Within PBEsol, InLiO [P4/mmm] is found to have a lowest zone-centre optic mode frequency (negative when imaginary) of 81.81 cm⁻¹.

cubic LiAgGa2 [Fm-3m] was studied in PBE, where its lowest zone-centre optic mode frequency (negative when imaginary) equals 112.3 cm⁻¹.

hexagonal LiBeAs [P6_3/mmc] was studied in PET-MAD-S 1.6 (machine-learned potential), where its lowest zone-centre optic mode frequency (negative when imaginary) equals 71.75 cm⁻¹.

Within SevenNet-0 (machine-learned potential), rhombohedral CaPbS2 [R-3m] is found to have a lowest zone-centre optic mode frequency (negative when imaginary) of 59.50 cm⁻¹.

tetragonal Pb3ZrTi2O9 [P4mm] was studied in MACE-MPA-0 (machine-learned potential), where its lowest zone-centre optic mode frequency (negative when imaginary) equals 16.36 cm⁻¹.

rhombohedral Co3NiCu [R3m] was studied in EAM (force field), where its lowest zone-centre optic mode frequency (negative when imaginary) equals 75.31 cm⁻¹.

Al4N3P [Pm] was studied in PBE, where its lowest zone-centre optic mode frequency (negative when imaginary) equals 156.3 cm⁻¹.

rhombohedral CoHfO3 [R-3] was studied in PET-OMat-S (machine-learned potential), where its lowest zone-centre optic mode frequency (negative when imaginary) equals 111.0 cm⁻¹.